HSE06 predicts that a Si vacancy with added 2 H near the interface of SiO2 on 4H-SiC(11-20) (2.3 Å into the 4H-SiC from interface 1) (remark: one site in one model; a broken-symmetry spin state) has an integrated spin density in charge state 0 of 0.00 μ_B and a max. Hirshfeld spin per atom (C, q = 0) of 0.57 μ_B.
HSE06 gives a regular Si-Si bond with added H near the interface of SiO2 on Si(001) (0.2 Å into the amorphous SiO2 from interface 2) (remark: one site in one model; the passivant doesn't stay bonded at the defect; the defect moves or rebonds away from this site) an integrated spin density in charge state 0 of 1 μ_B, a minimum bond length at the H atom (H–Si bond), charge state 0 of 1.485 Å, an IAO charge on the hydrogen atom (q = 0) of -0.11 e and a max. Hirshfeld spin per atom (Si, q = 0) of 0.55 μ_B.
HSE06 predicts that a vanadium-for-tungsten substitution paired with an adjacent hydrogen adatom in free-standing 2H-phase monolayer WSe₂ (remark: the same atoms are lower as another defect; such sites, shapes and spins missed their lab check) has a total spin moment, charge state 0 of 0.0 μ_B, a V–H bond length to the nearest neighbor (q = 0) of 1.72 Å, a Bader net charge on vanadium in charge state 0 of 1.26 e, a H–V bond length to the nearest neighbor (q = 0) of 1.72 Å, a Bader net charge on hydrogen in charge state 0 of -0.07 e and a total spin moment, charge state -1 of 1 μ_B.
HSE06 predicts that near-interfacial O_i defect in an a-SiO₂/a-InGaZnO₄ stack (3.2 Å into the amorphous InGaZnO4 from interface 2, bonded to 2 In + 1 O at charge +1, bonded to 3 In + 1 Zn at charge -2) (remark: one site in one model) has an integrated spin density in charge state 0 of 0.00 μ_B, a distance from the O atom to its nearest bonded neighbour, O, charge state 0 of 1.457 Å and an IAO charge on the oxygen atom (q = 0) of -0.50 e.
HSE06 gives V_O + S near the interface of a-Al₂O₃ on a-InGaZnO₄ (0.4 Å into the amorphous Al2O3 from interface 2) (remark: one site in one model) an integrated spin density in charge state +1 of 1 μ_B, a minimum bond length at the S atom (S–Al bond), charge state +1 of 2.335 Å, an IAO charge on the sulfur atom (q = +1) of -0.13 e and a max. Hirshfeld spin per atom (O, q = +1) of 0.42 μ_B.